{"formula": "orthorhombic Cs2Ag2ZrS4", "sg": "C222, no. 21", "xc": "HSEsol", "magnetic moment [μB/atom]": 0.00}
{"formula": "Sr2Fe3O6Cl", "sg": "Fmm2", "xc": "r²SCAN", "magnetic moment [μB/atom]": 0.00}
{"formula": "tetragonal Ba2MnV2O7", "sg": "P-421m, no. 113", "xc": "r²SCAN", "remark": "the magnetic order is undecided", "magnetic moment [μB/atom]": 0.00}
{"formula": "trigonal ordered K0.5Na0.5AsTeO6", "sg": "P312, no. 149", "xc": "r2SCAN+rVV10", "magnetic moment [μB/atom]": 0.00}
{"formula": "orthorhombic Na4CdS3", "sg": "Imm2, no. 44", "xc": "r²SCAN", "magnetic moment [μB/atom]": 0.00}
{"formula": "orthorhombic LuB3O6", "sg": "Pca21, no. 29", "xc": "r²SCAN", "magnetic moment [μB/atom]": 0.00}
{"formula": "AgCrF5", "sg": "C2/c", "xc": "r2SCAN+U", "magnetic moment [μB/atom]": 0.57}
{"formula": "Al2V6O9", "sg": "C2/m", "xc": "r2SCAN+U", "magnetic moment [μB/atom]": 0.00}
{"formula": "hexagonal ordered CsMg0.5Hg0.5F3", "sg": "P63/mmc, no. 194", "xc": "HSEsol", "magnetic moment [μB/atom]": 0.00}
{"formula": "triclinic ZnMn4Fe2O7", "sg": "P-1, no. 2", "xc": "r2SCAN+U", "magnetic moment [μB/atom]": 0.00}
{"formula": "cubic ScIr2In", "sg": "Fm-3m, no. 225", "xc": "r²SCAN", "magnetic moment [μB/atom]": 0.00}
{"formula": "cubic ScCuSn", "sg": "F-43m, no. 216", "xc": "r²SCAN", "magnetic moment [μB/atom]": 0.00}